Computed values

Pb2ZnHgTe4 (Cmmm) was studied in PBEsol, where its formation energy per atom equals -0.18 eV/atom.
Within HSE06, Cs4BeAsP (R3m) is found to have a computed lowest direct band-gap energy E_dir of 1.862 eV and a reciprocal of the direction-averaged inverse hole effective mass of 1.250 m_e.
Within PBEsol, Fe3CoMn2 (C2/m) (-1.6% biaxial strain in the (001) plane) (remark: doubtful) is found to have a longest Fe bond length in the first coordination shell of 2.475 angstrom and a (001) out-of-plane strain of 1.167 %.
Within DD-PBE0, monoclinic TFE (P21/c) (at 6 GPa) is found to have a computed lowest direct band-gap energy E_dir of 9.669 eV.
Ba3SrNi4O8 (Imm2) was studied in MS2, where its computed lowest direct band-gap energy E_dir equals 1.136 eV.
Within PBEsol, triclinic Ag2Br2HgI2 (P1) is found to have a formation energy per atom of -0.45 eV/atom.
Within PET-OMat-S (machine-learned potential), orthorhombic MgPbSnTe3 (Imm2) (remark: without LO-TO splitting) is found to have an ω_max(Γ) of 177 1/cm.
Within r2SCAN, orthorhombic Ge2MoSi2Ti (F222) is found to have a density of states N(E) averaged over approximately E_F ± 0.2 eV of 0.335 states/eV per atom, a VRH shear modulus G of 110.1 GPa, a Hill-averaged Young's modulus of 266.9 GPa, a VRH Poisson's ratio of 0.212, a v_L (polycrystal) of 6.776 km/s and a transverse wave speed c_T in a polycrystalline solid of 4.096 km/s.
Within GW (G0W0 from PBEsol), Ba3P2O2Se6 (P-3m1) (on the lattice of Ba3P2O2S6) is found to have a computed band gap of 1.95 eV.
orthorhombic Al2Pt3Rh3 (Pmmm) was studied in rev-vdW-DF2, where its density of states N(E) averaged over approximately E_F ± 0.2 eV equals 0.713 states/eV per atom.
VGeO4 (Cmmm) was studied in SOGGA11 (remark: doubtful: it includes the strain energy of another functional's geometry), where its energy relative to the ordered I41md structure equals -14.32 meV/atom.
AgCu3Au3 (I4mm) was studied in HSE06, where its formation energy per atom equals -0.03 eV/atom.
Within r2SCAN+SOC, CaNi2Sb2 (I4/mmm) is found to have a density of states N(E) averaged over approximately E_F ± 0.2 eV of 0.452 states/eV per atom.
Within HLE17, thiourea (CH4N2S) phase VI (Pnma) (at 4 GPa) is found to have a computed lowest direct band-gap energy E_dir of 3.503 eV.
Within vdW-DF-C09, orthorhombic AgCuNi4 (Amm2) is found to have a net magnetic moment μ of 0.31 Bohr magnetons per atom.
Within GW (G0W0 from r2SCAN), trigonal Br6MgMn (P312) is found to have a computed band gap of 1.44 eV.
Within r2SCAN, tetragonal Cu2HgS4Sn (I-42m) (at 8 GPa) is found to have a median optical transition energy of 3.852 eV.
tetragonal SnTa8 (I4/mmm) was studied in vdW-DF-cx (remark: doubtful: it includes the strain energy of another functional's geometry), where its formation energy per atom equals 0.00 eV/atom.
Within SevenNet-0 (machine-learned potential), rhombohedral LaLuO6Ru2 (R3) (remark: doubtful: it relaxed to a cell whose proportions differ from the given one's by over 8%) is found to have a formation energy per atom of -2.08 eV/atom.
CrAu2 (Pnma) was studied in PBEsol, where its lattice parameter a equals 4.920 angstrom, its b-axis length equals 4.652 angstrom, its unit-cell edge length c equals 8.432 angstrom, its ρ equals 15.35 g/cc, its nearest-neighbor distance averaged over all atoms equals 2.778 angstrom and its shortest center-to-vertex distance in the Au coordination polyhedron equals 2.761 angstrom.
monoclinic C10H8BrAs3O2 (P21/m) was studied in r2SCAN+rVV10 (remark: doubtful: it includes the strain energy of another functional's geometry), where its formation energy per atom equals 0.07 eV/atom.
orthorhombic Al3As5Ga4P2 (Imm2) (at 1 GPa) was studied in HSE06, where its computed lowest direct band-gap energy E_dir equals 2.092 eV.
tetragonal GaHgTe2 (I4/mcm) was studied in HSE06 (remark: doubtful: it includes the strain energy of another functional's geometry), where its formation energy per atom equals -0.16 eV/atom.
monoclinic Cu7Pd3 (C2/m) (+2.4% uniaxial strain along [001]) was studied in MACE-MPA-0 (machine-learned potential), where its energy difference ΔE with respect to the unstrained lattice equals 3.147 meV/atom and its applied uniaxial stress (σ > 0 for tension) equals 3.020 GPa.